{"formula": "Gd2YZn6Al6", "sg": "Fmmm", "xc": "PBEsol", "average distance between Gd and its 16 nearest neighbours [Å]": 3.252}